DFT results

Q: What does r2SCAN+rVV10 give for CrSbSe3 (space group P2_1/m, no. 11)?
A: The C11 is 88.5 GPa, the C12 is 27.9 GPa, the C13 is 17.0 GPa, the C22 is 103 GPa, the C23 is 16.7 GPa and the C33 is 39.4 GPa.

Q: What does DFT-r2SCAN give for Cu5Pd (space group C2/m, no. 12)?
A: The C46 is -0.3 GPa.

Q: What does DFT-r2SCAN give for GdPt2 (space group Fd-3m)?
A: The C11 is 254 GPa, the C12 is 135 GPa and the C44 is 93.4 GPa.

Task: estimate the DFT-r2SCAN result for Eu2(CN2)Cl2 (space group C2/m).
Answer: C46 2.6 GPa

Q: What does DFT-r2SCAN give for Ca2RhSbO6 (space group P21/c)?
A: The C11 is 259 GPa, the C12 is 151 GPa, the C13 is 101 GPa, the C22 is 291 GPa, the C23 is 101 GPa and the C33 is 314 GPa.

Task: estimate the DFT-r2SCAN result for HfZn3 (space group Cmcm, no. 63).
Answer: C11 124 GPa, C12 108 GPa, C13 92.6 GPa, C22 197 GPa, C23 57.6 GPa and C33 209 GPa

Q: What does r2SCAN+U give for O7P2RbV (space group P2_1/c, no. 14)?
A: The C11 is 91.6 GPa, the C12 is 37.1 GPa, the C13 is 30.3 GPa, the C22 is 118 GPa, the C23 is 28.3 GPa and the C33 is 153 GPa.

Q: What does DFT-r2SCAN give for Au3C2O8 (space group P2_1/c, no. 14)?
A: The C46 is 9.0 GPa.